{"formula": "clean amorphous InGaZnO4", "case": "surface Zn atom (bonded to 3 O, and to N of the adsorbate; 1.6 Å below the adsorbate-free surface's top heavy atom; one of 2 alike) beside intact adsorbed N2H4, at a coverage of 0.86/nm²", "xc": "r2SCAN+rVV10", "remark": "one small patch, and a learned potential made the glass", "shortest bond length Zn-O [Å]": 1.89, "longest bond length Zn-O [Å]": 2.02, "bond length Zn-N (to the adsorbate) [Å]": 2.09}